formula, case, method, remark, core-level C 1s binding-energy shift (relative to C bonded to 3 H and C in gaseous EtOH) [eV]
"dehydrated amorphous SiO2 with strained, exposed Si sites and 1.4 free OH/nm²", "C atom (bonded to 3 H and C) of intact adsorbed EtOH, adsorbate coverage of 0.69 per nm²", HSE06 ΔSCF on r2SCAN+rVV10 geometries, "not checked against measurements; one small patch, and a learned potential made the glass; the surface is metastable, as it has a lower form", 0.70